compound  symmetry  case  theory  work function φ [eV]
ScHf4N4 (scandium hafnium nitride)  I4/m  (001) slab, 6.7 Å thick film  r2SCAN  2.4